First-principles data

DFT (r2SCAN) predicts that an O atom (bonded to 2 In and 2 Zn; 3.30 Å from the defect) at interstitial H (charge -1; as H on metal; nearest metals Zn at 1.7 Å, In at 1.9 Å, Zn at 2.6 Å, In at 3.2 Å and In at 3.3 Å) in amorphous 5:1:3 indium-gallium-zinc oxide (remark: such values missed their lab check; a learned potential made the glass; usually not the lowest form at this charge; includes a lasting rearrangement of the glass) has a NQCC C_Q for ¹⁷O of -1.44 MHz and a quadrupole asymmetry parameter η of 0.47.

HSE06 on r2SCAN geometries predicts that an O atom (bonded to 3 In; to 2 In and 1 Ga without the defect; 3.30 Å from the defect) at interstitial H (charge -1; as H on metal; nearest metals Zn at 1.6 Å, Ga at 1.7 Å, Zn at 3.0 Å, Ga at 3.2 Å and In at 3.3 Å) in InGaZnO4 (amorphous, quench rate = 3 K/ps) (remark: such values missed their lab check; a learned potential made the glass; usually not the lowest form at this charge) has a NQCC C_Q for ¹⁷O of 3.51 MHz.

HSE06 on r2SCAN geometries predicts that an O atom (bonded to 1 Ga and 2 Zn; 3.84 Å from the defect) at interstitial H (charge -1; as H on metal; nearest metals Zn at 1.6 Å, Ga at 1.8 Å, Zn at 2.4 Å, Ga at 3.0 Å and Zn at 3.1 Å) in amorphous ternary oxide containing gallium and zinc in a mole ratio of 1 to 1 (remark: such values missed their lab check; a learned potential made the glass; usually not the lowest form at this charge; the sign means little, as η is near 1) has a NQCC C_Q for ¹⁷O of -3.81 MHz.

DFT (r2SCAN) predicts that an O atom (bonded to 3 Ga; 3.35 Å from the defect) at an O vacancy with one H 3.4 Å away (charge +1; as H on metal; the missing O was bonded to 2 Ga and 1 Zn; the metals nearest to the vacant site are Ga at 1.7 Å, Ga at 2.0 Å, Zn at 2.1 Å, Ga at 3.3 Å and Zn at 3.4 Å) in amorphous ternary oxide containing gallium and zinc in a mole ratio of 2 to 1 (remark: such values missed their lab check; a learned potential made the glass) has a NQCC C_Q for ¹⁷O of 5.62 MHz and a quadrupole asymmetry parameter η of 0.31.

DFT (r2SCAN) predicts that an O atom (bonded to 1 In and 2 Ga; 2.70 Å from the defect) at an O vacancy holding one H (charge -1; as H on metal; the missing O was bonded to 1 In and 2 Ga; nearest metals Ga at 2.0 Å, Ga at 2.2 Å, In at 2.3 Å, In at 2.8 Å and In at 3.5 Å) in amorphous ternary oxide containing indium and gallium in a mole ratio of 1 to 1 (remark: such values missed their lab check; a learned potential made the glass; metals trap two of the electrons, and in HSE06 such forms are almost never as stable as charge +1; includes a lasting rearrangement of the glass) has a NQCC C_Q for ¹⁷O of 5.71 MHz and a quadrupole asymmetry parameter η of 0.32.

r2SCAN with semicore states predicts that an O atom (bonded to 2 Ga and 1 Zn at 1.84 to 1.95 Å) in amorphous 1:1:2 indium-gallium-zinc oxide (defect-free, quenched sample 7) (remark: such values missed their lab check; a learned potential made the glass) has a NQCC C_Q for ¹⁷O of 4.68 MHz.

DFT (r2SCAN) predicts that an O atom (bonded to 1 In, 1 Ga and 1 Zn; 3.89 Å from the defect) at interstitial H (charge -1; as a hydroxyl; nearest metals Ga at 2.4 Å, Ga at 2.5 Å, Ga at 2.6 Å, Ga at 3.0 Å and In at 3.1 Å) in amorphous In-Ga-Zn oxide (In:Ga:Zn = 1:4:1) (remark: such values missed their lab check; a learned potential made the glass; metals trap two of the electrons, and in HSE06 such forms are almost never as stable as charge +1) has a NQCC C_Q for ¹⁷O of 4.86 MHz and a quadrupole asymmetry parameter η of 0.35.

LAK on r2SCAN geometries predicts that an O atom (of a hydroxyl; neighbours Ga at 1.88 Å (which has 4 O), Ga at 1.88 Å (5 O); H at 1.015 Å; 1.01 Å from the defect) at interstitial H (charge -1; as a hydroxyl; nearest metals Ga at 2.4 Å, Ga at 2.4 Å, Ga at 2.5 Å, Ga at 3.0 Å and Ga at 3.2 Å) in amorphous Ga2O3 (remark: such values missed their lab check; a learned potential made the glass; metals trap two of the electrons) has a NQCC C_Q for ¹⁷O of 6.78 MHz and a quadrupole asymmetry parameter η of 0.55.

DFT (r2SCAN) gives an O atom (bonded to 3 In; 3.66 Å from the defect) at an O vacancy holding one H (charge -1; as H on metal; the missing O was bonded to 2 In and 2 Zn; nearest metals Zn at 1.9 Å, In at 2.2 Å, In at 2.3 Å, Zn at 2.3 Å and Zn at 3.0 Å) in amorphous In-Ga-Zn oxide (In:Ga:Zn = 3:1:1) (remark: such values missed their lab check; a learned potential made the glass; it may ionize in a larger cell; metals trap two of the electrons, and in HSE06 such forms are almost never as stable as charge +1) a NQCC C_Q for ¹⁷O of 5.68 MHz and a quadrupole asymmetry parameter η of 0.48.

LAK on r2SCAN geometries gives an O atom (bonded to 2 In and 1 Ga at 1.80 to 2.11 Å) in amorphous In-Ga oxide (In:Ga = 2:1) (defect-free, quenched sample 6) (remark: such values missed their lab check; a learned potential made the glass) a NQCC C_Q for ¹⁷O of 5.15 MHz.

LAK on r2SCAN geometries predicts that an O atom (bonded to 2 In and 2 Ga; 3.70 Å from the defect) at interstitial H (charge -1; as a hydroxyl; nearest metals Ga at 2.4 Å, Ga at 2.5 Å, Ga at 2.6 Å, Ga at 2.6 Å and In at 2.8 Å) in amorphous ternary oxide containing indium and gallium in a mole ratio of 1 to 2 (remark: such values missed their lab check; a learned potential made the glass; metals trap two of the electrons, and in HSE06 such forms are almost never as stable as charge +1; includes a lasting rearrangement of the glass) has a NQCC C_Q for ¹⁷O of -2.62 MHz.

LAK on r2SCAN geometries predicts that an O atom (bonded to 3 In and 1 Zn; 3.61 Å from the defect) at interstitial H (charge +1; as a hydroxyl; nearest metals In at 2.6 Å, In at 2.6 Å, Zn at 2.7 Å, In at 2.8 Å and In at 3.3 Å) in amorphous In-Ga-Zn oxide (In:Ga:Zn = 10:1:1) (remark: such values missed their lab check; a learned potential made the glass) has a NQCC C_Q for ¹⁷O of 3.79 MHz.